Simulation summary

Formula  Case  Method  Remark  ΔV (electrostatic potential averaged over atomic sites, layer 5 − layer 4, counted from the bottom) [mV]  Transferred electron density Δn from layer 4 (lower) to layer 5 (upper) [×10¹² cm⁻²]
5-layer stack of BN in Ab Bc Cb Ac Cb stacking  stacking order: bottom → top, anions: uppercase  r²SCAN+rVV10  not checked against measurements  90.3  -2.99
AbA BaB AbA BaB AbA-stacked 5-layer MoS2  stacking order: bottom → top, anions: uppercase  r²SCAN+rVV10  not checked against measurements  -7.5  0.07
5-layer stack of WSe2 in AbA CaC BcB CbC BcB stacking  stacking order: bottom → top, anions: uppercase  r²SCAN+rVV10  not checked against measurements  -7.2  0.10